Crystal  Symmetry  System  Method  Remark  Result
amorphous oxide with a metal composition of In:Ga:Zn = 1:4:1  -  O atom (bonded to 1 In and 2 Ga; 3.85 Å from the defect) at an O vacancy (charge +2; the missing O was bonded to 2 Ga and 1 Zn; nearest metals Zn at 2.0 Å, Ga at 2.3 Å, Ga at 2.6 Å, In at 3.0 Å and Ga at 3.7 Å)  r²SCAN  such values missed their lab check; a learned potential made the glass; includes a lasting rearrangement of the glass  quadrupole coupling C_Q of ¹⁷O 2.77 MHz; field-gradient asymmetry η 0.57
clean Cr2O3(01-12) surface  -  reaction Cr* + 3 HCOOH(g) → Cr vacancy holding 3 H + Cr(HCOO)3(g) at a top Cr atom (originally bonded to 5 O), 1.32 nm² surface cell  rev-vdW-DF2//r²SCAN+rVV10  r2SCAN+rVV10 missed its lab check on which materials etch; the last uptake includes an O atom's return to its site  overall reaction energy per atom removed -0.77 eV
NiAl  Pm-3m, No. 221  randomly distributed Sn_Al substitutional defects, concentration 24% on the aluminum sublattice, 11.8 per 100 sites overall, frozen ions, orientationally averaged  PBEsol + Kubo-Greenwood  -  residual resistivity 9.4 μΩ cm; residual resistivity per defect concentration 0.80 μΩ cm per % of sites
the reaction W(C6H6)2(g) + 18 CH3CH2OH(g) → W(s) + 18 CH3CHO(g) + 12 CH4(g)  -  -  rev-vdW-DF2  this method missed its lab check, putting depositions too far uphill  electronic reaction energy 0.65 eV; reaction free energy with each gas at 1 bar (200 °C) -9.75 eV; reaction free energy with each gas at 1 bar (300 °C) -11.49 eV; reaction free energy with each gas at 1 bar (400 °C) -13.23 eV
amorphous oxide with a metal composition of In:Ga:Zn = 2:3:1  -  Ga atom (bonded to 5 O; 3.91 Å from the defect) (the lower in shift of 2 such) at an O vacancy holding two H (charge +2; as one H on metal and a hydroxyl; the missing O was bonded to 1 In and 2 Ga; nearest metals Ga at 1.9 Å, In at 2.1 Å, Ga at 2.5 Å, In at 3.1 Å and Ga at 3.5 Å)  r²SCAN  not checked against measurements; a learned potential made the glass; without the cell's charged background, about 0.2 eV higher per unit of positive charge; with the core hole its sign may differ  initial-state Ga 1s binding-energy shift (relative to its element's mean in the defect-free film) -0.26 eV; initial-state Ga 1s binding-energy shift (relative to the same atom without the defect) 0.02 eV
wurtzite GaN  P6_3mc, No. 186  Li–Mg complex (LiGa–MgGa), total magnetization (μB): 1 for q = 0, 2 for q = -1, metastable minimum for q = -1  r²SCAN  the spin is unsure; from an extrapolated curve; such values missed their lab check  relaxation energy (charge -1, from the geometry of charge 0) 0.99 eV; Huang Rhys factor (charge -1, from the geometry of charge 0) 34
Sn solute at the Σ5(001) twist GB in bcc Mo  -  1.01 solutes per nm² of boundary  RPBE  the same calculation in r2SCAN missed its lab check  segregation energy from its most stable site in bulk Mo (negative if bound) (most stable site) -0.72 eV
C on O's site with added H near the interface of amorphous SiO2 on amorphous InGaZnO4 (model 2)  -  1.7 Å into the amorphous SiO2 from interface 1  r²SCAN  one site in one model; includes a wider rearrangement of the stack; an unsure charge correction; the passivant doesn't stay bonded at the defect; not checked against measurements  binding energy (positive if bound) relative to a free H atom (charge +4 before and after) 2.75 eV; binding energy (positive if bound) relative to a free H atom (charge +3 before and after) 2.89 eV
fluorinated (-111) face of monoclinic-phase HfO2 carrying 18.3 fluorine atoms per square nanometer  -  O atom (bonded to C; one of 5 alike) of intact adsorbed W(CO)6, adsorbed at a surface density of 0.76 × 10¹⁴ per cm²  r²SCAN on r²SCAN+rVV10 geometries  the surface is metastable, as it has a lower form; a bond of the surface opens  Bader charge of O (ground state) -1.13 e; Bader charge of O (with the core hole, counting its charge) -0.67 e; adsorbate's gain of Bader electrons with the core hole (which overstates the charge transfer) 0.05; range of the initial-state O 1s shifts over the like atoms (highest less lowest) 0.42 eV
monoclinic Ga2O3  -  Cl–Li complex (ClO–LiGa), net charge -1, Ga and O sites with Ga–O bond lengths of 1.84–1.87 Å (×4) and 1.84–1.94 Å (×3) respectively  r²SCAN  such values missed their lab check  initial-state O 1s binding-energy shift from the perfect crystal (mean over 2 atoms 4.0 Å from the defect's centre) -0.15 eV
wurtzite AlN with 33.3% Y on the cation sublattice  -  Al32Y16N48 SQS (one configuration), (0001) film strained biaxially by -2%, homogeneous +P to -P or reverse switching through the layered hexagonal structure  LDA  -  spontaneous polarization (half the charge switched along c) 118.3 μC/cm²
polar o-phase Hf0.5Zr0.5O2 (Pca21, No. 29) with Se at an anion-site fraction of 6.25%  -  fully relaxed, single Hf16Zr16O60Se4 SQS  PBEsol  not checked against measurements  lattice constant a 5.292 Å; lattice constant b 5.161 Å; lattice constant c 5.098 Å